Calculated properties

r²SCAN predicts that the C atom occupying a grain-boundary interstice in hcp Ru, asymmetric 64° boundary, (8 -9 1 12)/(3 2 -5 -18) (MLFF-screened site, rank 9 out of 106 counting from the most stable, areal solute concentration 0.8 atoms/nm²) (remark: not checked against measurements) has a segregation energy from its most stable site in bulk Ru (negative if bound) of -1.44 eV.